DFT results

## Zn3MgBa4Ge4 in No. 44
PBEsol results
Debye temperature (elastic): 251.2 K

## AuCuK2Cl6 in No. 139
EV93 results
strong-absorption onset (α = 10 μm⁻¹): 0.381 eV
n at 589 nm: 0.889
Im(ñ) at 589 nm: 0.852
n at 193 nm: 1.721
Im(ñ) at 193 nm: 0.182